DFT results

Mg at the coincidence interface of Mo(110) with N-terminated TiN(111), one solute atom per 0.98 nm², matched at 14:13 surface cells, rotated by 0.8°, TiN strained by 0.2% and -2.7% by r2SCAN meta-GGA (remark: not checked against measurements; an idealized interface, with no sites tried inside the TiN; the fracture surfaces are metastable) → E$_{seg}$^FS, solute from a bulk substitutional site in Mo to the Mo fracture surface (negative = binding) -1.87 eV